{"compound": "SnTaF7", "space_group": "P21", "method": "r2SCAN+rVV10", "density [g/cm³]": 5.49, "energy above competing phases [meV/atom]": -42, "cohesive energy [eV/atom]": 5.18}
{"compound": "CuGa3As2Te2", "space_group": "P-4m2", "method": "r2SCAN+rVV10", "density [g/cm³]": 5.71, "energy above competing phases [meV/atom]": 16, "cohesive energy [eV/atom]": 3.41}
{"compound": "Li5V3O8", "space_group": "P2/m", "method": "r2SCAN+U", "density [g/cm³]": 3.82, "energy above competing phases [meV/atom]": 31}
{"compound": "CuIn2TiO6", "space_group": "Pmma", "method": "r2SCAN+U", "density [g/cm³]": 6.16, "energy above competing phases [meV/atom]": 25}
{"compound": "LiCuMnS2", "space_group": "Fdd2", "method": "DFT (r2SCAN)", "density [g/cm³]": 3.56, "energy above competing phases [meV/atom]": 27, "cohesive energy [eV/atom]": 3.86}
{"compound": "NaBa4Bi3O11", "space_group": "I4mm", "method": "DFT (r2SCAN)", "density [g/cm³]": 7.21, "energy above competing phases [meV/atom]": 13, "cohesive energy [eV/atom]": 4.53}
{"compound": "TlSbTeSe", "space_group": "Cm", "method": "r2SCAN+rVV10", "density [g/cm³]": 7.02, "cohesive energy [eV/atom]": 2.89}
{"compound": "Mn2O3 (manganese sesquioxide)", "space_group": "Pbcn", "method": "r2SCAN+U", "density [g/cm³]": 5.22, "energy above competing phases [meV/atom]": 61, "measured": "Mn2O3 (bixbyite, Ia-3): density 5.1 g/cm³"}
{"compound": "Cs2CoO3", "space_group": "C2/m", "method": "r2SCAN+U", "density [g/cm³]": 4.65}
{"compound": "SrLa2Pt3Bi4", "space_group": "I-42d", "method": "DFT (r2SCAN)", "density [g/cm³]": 10.96, "energy above competing phases [meV/atom]": 60, "cohesive energy [eV/atom]": 4.50, "states at Fermi level [per eV per atom]": 0.99}
{"compound": "V7Ni2Sb8", "space_group": "Cm", "method": "DFT (r2SCAN)", "density [g/cm³]": 7.11, "energy above competing phases [meV/atom]": 72, "cohesive energy [eV/atom]": 3.87, "states at Fermi level [per eV per atom]": 0.54}
{"compound": "Cs3Mn2F6", "space_group": "I4/mmm", "method": "r2SCAN+U", "density [g/cm³]": 4.71, "energy above competing phases [meV/atom]": 156}